Calculated properties

tetragonal RuIrGa2 intermetallic in P4/mmm, no. 123 / r2SCAN / size of the Ir NMR quadrupolar coupling C_Q 130 MHz / highest NQR transition frequency for Ir 64.9 MHz
tetragonal Sc4IrCu3 intermetallic in P4/mmm, no. 123 / r2SCAN / size of the Ir NMR quadrupolar coupling C_Q 20.0 MHz / highest NQR transition frequency for Ir 10.0 MHz
PdAu2Zn2 in R-3m / r2SCAN / size of the Au NMR quadrupolar coupling C_Q 11.0 MHz / highest NQR transition frequency for Au 5.48 MHz
hexagonal holmium iridium boride HoIr3B2 in P6/mmm, no. 191 / r2SCAN / size of the B NMR quadrupolar coupling C_Q 0.315 MHz / highest NQR transition frequency for B 0.157 MHz
tetragonal lanthanum nickel gold germanide La2Ni3AuGe4 in P-4m2, no. 115 / r2SCAN / size of the Au NMR quadrupolar coupling C_Q 57.9 MHz / highest NQR transition frequency for Au 28.9 MHz
Co2RuIr in I-4m2 / r2SCAN / size of the Ru NMR quadrupolar coupling C_Q 6.20 MHz / highest NQR transition frequency for Ru 1.86 MHz / EFG V_zz (Ir) -2.78 ×10²¹ V/m² / asymmetry parameter of the electric field gradient at Ir 0.00
rhombohedral magnesium gold aluminum germanide MgAuAl4Ge2 in R-3m, no. 166 / r2SCAN / size of the Au NMR quadrupolar coupling C_Q 47.9 MHz / highest NQR transition frequency for Au 24.0 MHz
monoclinic sodium nickel osmium oxide Na3Ni2OsO6 in C2/m, no. 12 / r2SCAN+U / size of the Os NMR quadrupolar coupling C_Q 151 MHz / highest NQR transition frequency for Os 76.3 MHz
orthorhombic SrAuAl2 intermetallic in Cmcm, no. 63 / r2SCAN / size of the Au NMR quadrupolar coupling C_Q 141 MHz / highest NQR transition frequency for Au 78.6 MHz
tetragonal MgTaRhIr intermetallic in I-4m2, no. 119 / r2SCAN / size of the Ir NMR quadrupolar coupling C_Q 91.6 MHz / highest NQR transition frequency for Ir 45.8 MHz
hexagonal HfAuZn intermetallic in P-6m2, no. 187 / r2SCAN / size of the Au NMR quadrupolar coupling C_Q 409 MHz / highest NQR transition frequency for Au 204 MHz
tetragonal LaAu2 intermetallic in I41/amd, no. 141 / r2SCAN / size of the Au NMR quadrupolar coupling C_Q 407 MHz / highest NQR transition frequency for Au 234 MHz
tetragonal CeInOSe2 in P4/nmm, no. 129 / r2SCAN / size of the O NMR quadrupolar coupling C_Q 0.324 MHz / highest NQR transition frequency for O 0.096 MHz
monoclinic NiIr intermetallic in C2/m, no. 12 / r2SCAN / size of the Ir NMR quadrupolar coupling C_Q 122 MHz / highest NQR transition frequency for Ir 67.1 MHz
MgHgSe2 in P21/m / r2SCAN+rVV10 / size of the Hg NMR quadrupolar coupling C_Q 514 MHz / highest NQR transition frequency for Hg 278 MHz
ZnAu2Cl8 in C2/c / r2SCAN+rVV10 / size of the Au NMR quadrupolar coupling C_Q 53.6 MHz / highest NQR transition frequency for Au 29.4 MHz
rhombohedral barium mercury oxide BaHgO2 in R-3m, no. 166 / r2SCAN / size of the Hg NMR quadrupolar coupling C_Q 734 MHz / highest NQR transition frequency for Hg 367 MHz
rhombohedral Ba6IrPd2Au intermetallic in R3, no. 146 / r2SCAN / size of the Au NMR quadrupolar coupling C_Q 106 MHz / highest NQR transition frequency for Au 53.1 MHz
monoclinic Ba8Mg2Au intermetallic in C2/m, no. 12 / r2SCAN / size of the Au NMR quadrupolar coupling C_Q 170 MHz / highest NQR transition frequency for Au 87.4 MHz
orthorhombic calcium iridium germanide CaIrGe2 in Cmcm, no. 63 / r2SCAN / size of the Ir NMR quadrupolar coupling C_Q 198 MHz / highest NQR transition frequency for Ir 109 MHz
tetragonal magnesium gold indium selenide Mg2AuInSe4 in I-42m, no. 121 / r2SCAN+rVV10 / size of the Au NMR quadrupolar coupling C_Q 35.5 MHz / highest NQR transition frequency for Au 17.7 MHz
rhombohedral Rb2CoTe3O12 in R-3m, no. 166 / r2SCAN / size of the Co NMR quadrupolar coupling C_Q 114 MHz / highest NQR transition frequency for Co 24.4 MHz / EFG V_zz (Te) -19.5 ×10²¹ V/m² / asymmetry parameter of the electric field gradient at Te 0.12
trigonal potassium thorium platinum antimonide KThPt2Sb2 in P-3m1, no. 164 / r2SCAN+rVV10 / size of the Th NMR quadrupolar coupling C_Q 294 MHz / highest NQR transition frequency for Th 88.2 MHz / EFG V_zz (Pt) 38.0 ×10²¹ V/m² / asymmetry parameter of the electric field gradient at Pt 0.00
monoclinic Ti8Nb2Ir intermetallic in C2/m, no. 12 / r2SCAN / size of the Ir NMR quadrupolar coupling C_Q 85.7 MHz / highest NQR transition frequency for Ir 45.7 MHz